Task: estimate the DD-PBE0 on HSE06 geometries result for Mo on Al's site in wurtzite AlN [P63mc] (charge 0, spin 1/2, about Cs symmetry, nucleus: N with 3 Al at 1.87 to 1.89 Å and 1 Mo at 1.98 Å, 1.98 Å from the atom with the most spin, mean of 2 alike) (remark: the ground state is unsure; the sign means little, as η is near 1).
Answer: ¹⁴N nuclear quadrupole coupling constant -0.46 MHz

Task: estimate the r2SCAN on HSE06 geometries result for the fluorine–manganese complex (F(N)–Mn(Ga)) in wurtzite gallium nitride [P63mc, #186] (charge -1, spin 5/2, about C1 symmetry, nucleus: N with 3 Ga at 1.89 to 1.92 Å and 1 Mn at 2.09 Å, 2.09 Å from the atom with the most spin).
Answer: ¹⁴N nuclear quadrupole coupling constant -1.54 MHz and spin density integrated over the atom's Voronoi cell 0.076 electrons

Q: What does r2SCAN on HSE06 geometries give for the boron–vacancy complex (B(N)–V(N)) in h-boron nitride [P63/mmc, #194] (at the measured lattice, charge 0, spin 1/2, about Cs symmetry, nucleus: N with 3 B at 1.39 to 1.44 Å, 2.51 Å from the atom with the most spin)?
A: The ¹⁴N nuclear quadrupole coupling constant is -1.05 MHz and the spin density integrated over the atom's Voronoi cell is 0.039 electrons.

Q: What does r2SCAN on HSE06 geometries give for scandium at the silicon position (Sc(Si)) in beta-silicon nitride (charge 0, spin 1/2, about Cs symmetry, nucleus: N with 3 Si at 1.71 to 1.74 Å, 2.74 Å from the atom with the most spin, mean of 2 alike)?
A: The ¹⁴N nuclear quadrupole coupling constant is -2.17 MHz and the spin density integrated over the atom's Voronoi cell is 0.024 electrons.